{"compound": "HgZn2Te3", "space_group": "C2221", "method": "PET-OMat-S (machine-learned potential)", "volume [A^3/atom]": 31.8}
{"compound": "WAg5", "space_group": "R32", "method": "SevenNet-0 (machine-learned potential)", "volume [A^3/atom]": 17.9}